{"compound": "Sr2MgUO6", "space_group": "P21/c", "system": "(111) surface", "method": "DFT (r2SCAN)", "surface energy [J/m²]": 1.14}
{"compound": "orthorhombic Lu3 Si4", "space_group": "Cmcm, orthorhombic", "method": "r2SCAN+rVV10", "shear modulus [GPa]": 67, "Young's modulus [GPa]": 161}
{"compound": "CaGa2O4", "space_group": "P21/c", "method": "hybrid DFT (HSE06)", "net magnetic moment [μB per atom]": 0.00}
{"compound": "tetragonal Ag3 Bi1 Te4", "space_group": "I-42m, tetragonal", "method": "r2SCAN+rVV10", "shear modulus [GPa]": 8, "Young's modulus [GPa]": 23}